Simulation summary

Crystal	Space group	Case	Theory	Remark	Result
rhombohedral In1 Pb1 Rh3 S2	#166	r2SCAN structure	r2SCAN + Boltzmann transport with a constant relaxation time	this method missed its lab check on Hall coefficients for a constant mean free path; a component's sign depends on the scattering that is assumed; so anisotropic that a polycrystal's value can lie far from the mean	ordinary Hall effect (OHE) coefficient in a weak a-axis magnetic field at 295 K (negative for electrons) 39.5 ×10⁻¹⁰ m³/C; weak-field ordinary Hall constant at 295 K for a c-axis field (positive if hole-like) 16.6 ×10⁻¹⁰ m³/C; ordinary RH at 295 K (low-field limit, directional average, negative if electron-like) 31.9 ×10⁻¹⁰ m³/C
non-crystalline InGaZnO₄	-	In atom (bonded to 5 O; 3.09 Å from the defect) at an O vacancy (charge 0; the missing O was bonded to 2 In and 1 Ga; nearest metals In at 1.9 Å, In at 1.9 Å, Ga at 3.0 Å, In at 3.1 Å and Ga at 3.5 Å)	LAK on r2SCAN geometries	such values missed their lab check, which had only other elements; a learned potential made the glass	¹¹⁵In C_Q 274 MHz